{"compound": "Co2Ni3Ag", "space_group": "P4/mmm", "system": "+1.5% biaxial strain in the (001) plane", "method": "rVV10", "density of states within about 0.2 eV of the Fermi energy [states/eV per atom]": 1.156, "spin polarization ratio near the Fermi energy [%]": -73.69, "maximum spin magnetic moment on a single atom [μ_B]": 1.726}